First-principles data

- bare monoclinic ZrO2(-111) substrate, ordered monolayer of the alcohol C4H10O (R-OH → RO* + H*, R = butyl, H* on a surface anion), 2.25 molecules per nm², 1 per cell: rev-vdW-DF2 (remark: not checked against measurements) ΔE_rxn per molecule (vs uncoated surface + gas, negative if favourable) -1.73 eV, grafting energy per unit area from the vapour onto the ungrafted surface (negative = favourable) -3.9 eV/nm²
- C diffusing along a symmetric Σ5 (210)[001] tilt boundary in BCC tungsten: RPBE (remark: the same calculation in r2SCAN missed its lab check) energy of the segregated solute minus that at its most stable site in bulk W -2.61 eV